Computed values

Compound  Space group  System  Functional  Electronic DOS in a window of about ±0.2 eV centered on the Fermi energy [states/eV per atom]
V4WRu(100) slab  Cmmm  6.3 Å thick  HSE  0.808
SrRhSn  P4/nmm  (100) surface, 11.2 Å film  r²SCAN  0.553
ScZr5Ru4  P4/mmm  -  r2SCAN+rVV10  0.761
Au3GaSn(010) slab  P2_1/m  8.4 Å thick  GGA-PBEsol  0.372